Compound; Symmetry; Theory; ΔE_f [eV atom⁻¹]
cubic TlCuCr4Se8; No. 216; r²SCAN; -0.70
Sr3CuNb2O9; C2/m; r2SCAN+U; -2.96
tetragonal Tl2CuPdF6; No. 139; r2SCAN+U; -1.80
LaIrSn3; Pmn21; r²SCAN; -0.63
Ca2Yb(BO3)2; C2/m; r²SCAN; -3.04
tetragonal ZrFeCoGe2; No. 119; r²SCAN; -0.34
ScMg4Zn5; P4/mmm; r²SCAN; -0.15
Ca2Au2Zn; Immm; r²SCAN; -0.69
cubic Rb2AgLuI6; No. 225; r2SCAN+rVV10; -1.32
Ru5Al6; Immm; r²SCAN; -0.63
tetragonal TlCuFeSe2; No. 119; r²SCAN; -0.35
hexagonal Sc6ZnSn2; No. 189; r²SCAN; -0.52
tetragonal Fe4CoSi; No. 123; r²SCAN; -0.16
tetragonal FeCo7; No. 123; r²SCAN; -0.05
orthorhombic Sr2Pd3Bi4; No. 69; r2SCAN+rVV10; -0.58
Sr2ScAg3Sn4; P-4m2; r²SCAN; -0.47